crystal; space group; method; result
Sr5Al4; No. 12; r2SCAN meta-GGA; "interband part of Im ε(ω) at a photon energy of 0.5 eV 44; interband part of Im ε(ω) at a photon energy of 0.75 eV 24; interband part of Im ε(ω) at a photon energy of 1 eV 24; interband part of Im ε(ω) at a photon energy of 1.25 eV 18; interband part of Im ε(ω) at a photon energy of 1.5 eV 20; interband part of Im ε(ω) at a photon energy of 2 eV 13"
Mg2GaSn3; No. 123; r2SCAN meta-GGA; "nearest-neighbour Sn–Sn distance 3.07 Å; nearest-neighbour bond length d(Ga–Sn) 3.11 Å; nearest-neighbour bond length d(Mg–Ga) 3.13 Å; nearest-neighbour bond length d(Mg–Sn) 3.14 Å"